First-principles data

When a substrate-free alpha-Al₂O₃ film (R3̄c corundum) with (0001) orientation and 8 layers of cations (orientation given for a 4.8 × 4.8 × 13.0 Å bulk cell, excess oxygen bound as peroxide, 1 O per 20 Å² cell on each surface) is calculated with r2SCAN+rVV10 (remark: not checked against measurements; rough), the energy of an S = 1 state with respect to the S = 0 state is 3.1 eV. When a slab model of the monoclinic HfO₂ (100) surface (P21/c, free-standing, 6 cation layers) (1 O adsorbed as peroxide per 27 Å² cell on each surface) is calculated with r2SCAN+rVV10 (remark: not checked against measurements; rough), the energy of an S = 1 state with respect to the S = 0 state is 3.3 eV. We ran r2SCAN+rVV10 on a free-standing (0001) film of 4 cation layers cut from layered hexagonal (P63/mmc) GaN (indexed with a = 3.3 Å, b = 3.3 Å, c = 4.7 Å, no adsorbates) (remark: not checked against measurements; rough) and found that its energy of an S = 1 state with respect to the S = 0 state is 4.1 eV. When a freestanding (0001)-oriented film of wurtzite AlN (P63mc, 4 cation layers thick) (2×2 cell, with 1 × (N³⁻ added on the positive face and N³⁻ taken off on the negative face) per 33 Å² cell) is calculated with r2SCAN+rVV10 (remark: not checked against measurements; unsure, as the film's gap is nearly or fully closed in r2SCAN+rVV10; rough), the energy of an S = 1 state with respect to the S = 0 state is 0.7 eV. When a free-standing (100) film of 5 cation layers cut from monoclinic (P21/c) Hf0.5Zr0.5O2 (Hf and Zr in alternate planes, bare) is calculated with r2SCAN+rVV10 (remark: not checked against measurements; rough), the energy of an S = 1 state with respect to the S = 0 state is 4.4 eV. When a free-standing (100) slab of tetragonal (P42/nmc) ZrO₂ with 8 cation layers (orientation given for a 3.6 × 3.6 × 5.2 Å bulk cell, excess oxygen bound as peroxide, 1 O per 37 Å² cell on each surface) is calculated with r2SCAN+rVV10 (remark: not checked against measurements; only metastable; rough), the energy of an S = 1 state with respect to the S = 0 state is 3.9 eV. When a free-standing (001) film of 6 cation layers cut from β (C2/m) Ga2O3 (indexed on a 12.2 × 3.0 × 5.8 Å cell, 2×1 cell, with 2 HCl taken up on each face per 37 Å² cell) is calculated with r2SCAN+rVV10 (remark: not checked against measurements; rough), the energy of an S = 1 state with respect to the S = 0 state is 3.8 eV.